Computed values

According to r2SCAN, CrO6PdSn in P42nm has a Pd 4d PDOS per atom integrated over occupied states of 7.8, a centre of gravity of the occupied Pd 4d states with respect to the top of the valence band of -4.18 eV, a Cr 3d PDOS per atom integrated over occupied states of 3.9, a centre of gravity of the occupied Cr 3d states with respect to the top of the valence band of -3.07 eV, a Sn 5s PDOS per atom integrated over occupied states of 0.6 and a centre of gravity of the occupied Sn 5s states with respect to the top of the valence band of -7.09 eV.
At the r2SCAN level, As3InIr4La2 in P-4m2 shows an average volume of lanthanum atoms by Bader partitioning of 20.2 Å3, an average volume of iridium atoms by Bader partitioning of 21.3 Å3, an average volume of indium atoms by Bader partitioning of 16.8 Å3 and an average volume of arsenic atoms by Bader partitioning of 17.0 Å3.
According to r2SCAN, Pt2RhGe in P4/mmm has an average partial charge on platinum by Bader partitioning of -0.36 e, an average partial charge on rhodium by Bader partitioning of -0.01 e and an average partial charge on germanium by Bader partitioning of 0.73 e.
At the r2SCAN level, Fe6Ge3Sc2 in P-62m shows a Ge 4p PDOS per atom integrated over occupied states of 3.3 and an occupied Ge 4p band center relative to the Fermi level of -3.32 eV.
According to r²SCAN+rVV10, As2Rb2S6U in C2/m has an electron m* (∥ b) of 19 m_e and an electron effective mass along [001] of 25 m_e.
According to r2SCAN, Cu3Ni4Ti2 in P-3m1 has a free-carrier plasma energy without interband screening of 3.19 eV, a minimum unscreened plasma energy over polarizations of 2.56 eV, a lowest plasmon energy of 13.98 eV, a solar absorptance of an opaque sample of 39 %, a T_vis of a 10 nm film of 17 % and a spectral width of the hyperbolic regime of 0.00 eV.
According to r2SCAN, Ba3AgZn3 in C2/m has a stiffness coefficient c46 of -0.1 GPa.
At the r2SCAN level, MnRhSiTi in F-43m shows an atomic volume of 13 Å^3/atom.